HSE06-D3(BJ)//r2SCAN+rVV10 with a CCSD(T) cluster correction gives the etch step (*O)2Si(CH3)2 + HF(g) + HF(g) → (*O)SiF(CH3)2 + *OH + HF(g) (HF breaking the Si-O back bond, with a second HF as the proton's relay) on a-SiO2 with 4.1 Si-CH3 groups/nm² (central Si with r(Si–O) = 1.64, 1.65 Å and r(Si–C) = 1.84, 1.85 Å before reaction, scissile bond 1.65 Å, A_cell = 1.45 nm²) (remark: not checked against measurements; a better way to the gas may need less; may include the release of crowding strain; one patch of a glass that a learned potential made; one site of one small amorphous model) a desorption energy E_des of the volatile product of 0.14 eV.
r2SCAN+rVV10 gives the reaction PH3(g) + Cl* → PH2* + HCl(g) (exchange with a surface group; the two bonds swap partners) at a surface Si atom that is rebonded to a step on Cl-covered Si(001)-2×1 with rebonded SB steps (4.73 nm² cell) (remark: not checked against measurements; includes a rearrangement after desorption) an energy of desorption of the gaseous product of -0.07 eV.
r2SCAN+rVV10 gives the reaction O-H* + Hf(NEt2)4 → O-Hf(NEt2)3* + HNEt2 (first ligand exchange) on hydroxylated α-Al2O3(0001) with 15.3 bridging OH/nm² (periodic surface cell, 1.37 nm²) (remark: not checked against measurements; includes a rearrangement after desorption; other bonds change too) an energy of desorption of the gaseous product of -1.06 eV.
HSE06-D3(BJ)//r2SCAN+rVV10 predicts that the reaction H* + H* → H2(g) (recombinative desorption) at neighbouring atoms of two dimers in one row (Si-H and Si-H) on otherwise clean Ge(001)-2×1, with its top layer of Si (2.56 nm² cell) (remark: not checked against measurements; a bare dimer is flat rather than buckled in some state; a state with two lone dangling bonds may have a lower, spin-polarized form; includes a rearrangement after desorption) has an energy of desorption of the gaseous product of -0.18 eV.